Task: estimate the DFT (r2SCAN) result for In in Fddd.
Answer: reflectance (λ = 450 nm) 89 %, reflectance (λ = 550 nm) 89 %, reflectance (λ = 633 nm) 88 % and reflectance (λ = 650 nm) 87 %